{"compound": "HfRhIrIn", "space_group": "I-4m2", "method": "r2SCAN", "unscreened Drude plasma frequency ħω_p [eV]": 4.96, "lowest principal unscreened plasma frequency [eV]": 1.97, "first (lowest) plasmon energy [eV]": 14.67, "solar absorptance αs (opaque) [%]": 44, "VLT (10 nm film) [%]": 23, "hyperbolic bandwidth [eV]": 0.76}
{"compound": "hexagonal HfCuGe", "space_group": "P63/mmc", "method": "r2SCAN", "unscreened Drude plasma frequency ħω_p [eV]": 4.28, "lowest principal unscreened plasma frequency [eV]": 3.58, "first (lowest) plasmon energy [eV]": 17.29, "solar absorptance αs (opaque) [%]": 47, "VLT (10 nm film) [%]": 24, "hyperbolic bandwidth [eV]": 0.00}
{"compound": "tetragonal La2ScAgO", "space_group": "P4/mmm", "method": "r2SCAN", "unscreened Drude plasma frequency ħω_p [eV]": 3.62, "lowest principal unscreened plasma frequency [eV]": 3.14, "first (lowest) plasmon energy [eV]": 11.49, "plasmonic quality factor −ε1/ε2 at 633 nm": 0.27, "solar absorptance αs (opaque) [%]": 44, "VLT (10 nm film) [%]": 32}
{"compound": "trigonal Nb10Si6C", "space_group": "P-31m", "method": "r2SCAN", "unscreened Drude plasma frequency ħω_p [eV]": 3.36, "first (lowest) plasmon energy [eV]": 20.46, "solar absorptance αs (opaque) [%]": 42, "VLT (10 nm film) [%]": 22, "hyperbolic bandwidth [eV]": 0.00, "mean imaginary dielectric constant ε₂ due to interband transitions at wavelengths of 800 to 2500 nm": 45}
{"compound": "Cu5In", "space_group": "Cmmm", "method": "r2SCAN", "unscreened Drude plasma frequency ħω_p [eV]": 8.84, "first (lowest) plasmon energy [eV]": 11.14, "plasmonic quality factor −ε1/ε2 at 633 nm": 4.0, "solar absorptance αs (opaque) [%]": 19, "VLT (10 nm film) [%]": 52, "hyperbolic bandwidth [eV]": 0.00}
{"compound": "hexagonal Hf4C2BiTe", "space_group": "P-6m2", "method": "r2SCAN", "unscreened Drude plasma frequency ħω_p [eV]": 4.49, "lowest principal unscreened plasma frequency [eV]": 3.00, "first (lowest) plasmon energy [eV]": 18.87, "plasmonic quality factor −ε1/ε2 at 633 nm": 0.06, "solar absorptance αs (opaque) [%]": 44, "VLT (10 nm film) [%]": 32}
{"compound": "Ca2Rh2In", "space_group": "Immm", "method": "r2SCAN", "unscreened Drude plasma frequency ħω_p [eV]": 4.08, "lowest principal unscreened plasma frequency [eV]": 3.33, "first (lowest) plasmon energy [eV]": 10.96, "plasmonic quality factor −ε1/ε2 at 633 nm": 0.06, "solar absorptance αs (opaque) [%]": 45, "VLT (10 nm film) [%]": 32}
{"compound": "rhombohedral Sr4Ag2In", "space_group": "R-3m", "method": "r2SCAN", "unscreened Drude plasma frequency ħω_p [eV]": 2.64, "first (lowest) plasmon energy [eV]": 7.10, "plasmonic quality factor −ε1/ε2 at 633 nm": 1.3, "solar absorptance αs (opaque) [%]": 38, "VLT (10 nm film) [%]": 55, "hyperbolic bandwidth [eV]": 0.00}